Simulation summary

Q: What does r2SCAN meta-GGA give for the (001) facet of tetragonal Ir2CeSi2 (I4/mmm, no. 139)?
A: The E_surf is 1.54 J m-2.

Q: What does r2SCAN meta-GGA give for orthorhombic IrHfSi (Pnma, no. 62)?
A: The mass per unit volume is 14.07 g/cm³, the decomposition energy ΔE_d (compound minus competing phases) is -116 meV per atom, the crystal binding energy relative to isolated atoms is 7.21 eV per atom and the electronic DOS g(E_F) is 0.58 per eV per atom.

Q: What does our DFT code (PBE) give for the Y3Si5 contact to 3 × 10²⁰ cm⁻³ doped Si?
A: The electron barrier height is 0.0499 eV, the work of separation per unit area is 2.64 J m-2, the depth of the Fermi level in the slab's own bands is 0.00 eV and the log₁₀ ρ_c,p is -8.49 Ω cm².

Q: What does r2SCAN meta-GGA give for tetragonal Pd5Y2Sr3 (P4/mmm, no. 123)?
A: The magnetization M is 0.00 μB/atom.

Q: What does r2SCAN meta-GGA give for monoclinic K4O5S (C2, no. 5)?
A: The volume per atom is 19.5 Å³/atom.

Q: What does r2SCAN+rVV10 give for trigonal Pb3Tl2Cl12 (P-3, no. 147)?
A: The magnetization M is 0.00 μB/atom.

Task: estimate the r2SCAN+rVV10 result for tetragonal SnS2 (P42/nmc, no. 137).
Answer: ΔE_f -0.41 eV per atom
Measurements on SnS2 (P-3m1) find a formation enthalpy of -40 kcal/mol (298 K).

Task: estimate the r2SCAN+rVV10 result for monoclinic CdTl2O2Cl4 (C2/m, no. 12).
Answer: exfoliation energy (E_exf) 13.2 meV/Å²

Q: What does DFT (PBE) give for the (0001) facet of hexagonal Tl3La5 (P63/mcm, no. 193)?
A: The E_surf is 0.69 J m-2.

Task: estimate the r2SCAN meta-GGA result for rhombohedral ScB6S4 (R-3, no. 148).
Answer: mass per unit volume 2.82 g/cm³ and crystal binding energy relative to isolated atoms 5.47 eV per atom

Q: What does r2SCAN meta-GGA give for tetragonal Ni2RaAs2 (I4/mmm, no. 139)?
A: The mass per unit volume is 7.78 g/cm³, the decomposition energy ΔE_d (compound minus competing phases) is 1 meV per atom, the crystal binding energy relative to isolated atoms is 3.98 eV per atom and the electronic DOS g(E_F) is 0.71 per eV per atom.

Task: estimate the r2SCAN meta-GGA result for tetragonal LuLiO2 (I41/amd, no. 141).
Answer: ΔE_f -3.17 eV per atom

Task: estimate the band alignment in G0W0 (on r2SCAN's bands) result for the (101) facet of tetragonal Tl2TeI4 (I4/mmm, no. 139).
Answer: G₀W₀ ionisation potential (IP) 6.34 eV and EA (G0W0, most stable surface) 3.99 eV

Task: estimate the r2SCAN meta-GGA result for Si: the Si(001) surface with 1 B, 1 C, 1 Si and 1 H added, structure 46a71d.
Answer: total energy change from the initial state -0.58 eV

Q: What does r2SCAN+rVV10 give for the (001) facet of tetragonal TiPbO3 (another cut) (remark: perhaps lowered by a distortion)?
A: The E_surf is 2.84 J m-2.

Q: What does HSE06, with the vacuum from r2SCAN+rVV10 give for the (110) facet of monoclinic In2Rb4O3 (C2/m, no. 12)?
A: The ionization potential from the HSE06 hybrid functional is 1.93 eV and the electron affinity χ calculated with HSE06 is 0.52 eV.

Task: estimate the DFT code (r2SCAN) result for Si–5% Ge alloy with zinc doping of 10^15.4 cm⁻³, grown at 700 °C and a hydrogen partial pressure of 10^0 bar.
Answer: log₁₀ of the valence-band hole concentration in cm⁻³ 15.41 and dopant chemical potential relative to saturation 0.227 eV

Task: estimate the r2SCAN meta-GGA result for monoclinic Co2Sm3Ge4 (C2/m, no. 12) (remark: 4f moments left out).
Answer: magnetization M 0.00 μB/atom

Task: estimate the VASP (PBEsol, Makov-Payne) result for the complex of one Ti impurity and an adjacent vacancy (CN = 4 vacant site) in polar-phase HfO2 with Δμ(O) = −3 eV (remark: Fermi level 2 eV below the conduction edge).
Answer: E^f 2.50 eV

Task: estimate the VASP (PBEsol with hybrid band edges) result for WSe2 with 30% WS2, doped with 10^20.7 cm⁻³ Ta, grown at 1100 °C with anion share 0.7 and 10^−4 bar of hydrogen, annealed at 550 °C (remark: hydrogen from H2 or its compound with the anion, whichever gives it the lower chemical potential).
Answer: log₁₀ of the valence-band hole concentration in cm⁻³ 20.70, solid solubility as log10(atoms/cm³) 20.75 and dopant chemical potential relative to saturation -0.0322 eV

Task: estimate the VASP (PBEsol with hybrid band edges) result for 600 °C-annealed ZnSe with a ZnS content of 38% and nitrogen doping of 10^15.6 cm⁻³ (growth conditions: 600 °C, anion share 0.31, 10^0 bar hydrogen) (remark: hydrogen from H2 or its compound with the anion, whichever gives it the lower chemical potential).
Answer: log₁₀ of the valence-band hole concentration in cm⁻³ 15.55, log10 of the compensating charge concentration in cm⁻³ 13.11 and dopant chemical potential relative to saturation -0.316 eV

Q: What does r2SCAN meta-GGA give for chalcopyrite MgSiAs2 (I-42d)?
A: The magnetization M is 0.00 μB/atom.

Task: estimate the PBE bands corrected to HSE06 with PBE electron-phonon scattering, in energy-diffusion and device equations result for 40 µm of 4H-GaN, doped to 2e15 cm⁻³.
Answer: breakdown voltage V_B 4680 V

Task: estimate the rev-vdW-DF2 result for orthorhombic CuLi3O2 (Ibam, no. 72).
Answer: mass per unit volume 3.46 g/cm³ and decomposition energy ΔE_d (compound minus competing phases) 16 meV per atom